Formula, Symmetry, Method, Result
Ca1 F6 Tl1 V1, Imma, r²SCAN+U shifted to the HSE06 gap, "E_onset (direct absorption, α = 1/μm) 5.82 eV; calculated absorption onset energy minus bandgap 2.21 eV; E_onset (direct absorption, α = 10/μm) 5.92 eV; α_direct at λ = 589 nm 0.00 per μm; ideal solar cell efficiency for a 0.5 μm thick absorber with direct absorption only 0.1 %"
Br1 H1 Hg1 Se1, Cm, r²SCAN+rVV10, average volume per atom 24.9 Å3/atom
Pd6 Pt1 Rh1, P4/mmm, DFT-r2SCAN, reflectance at 450 nm 69 %; reflectance at 550 nm 73 %; reflectance at 633 nm 75 %; reflectance at 650 nm 75 %
F6 Os1 Tl1, R-3m, DFT-r2SCAN, closest Os–F contact distance 1.89 Å; closest Tl–F contact distance 3.12 Å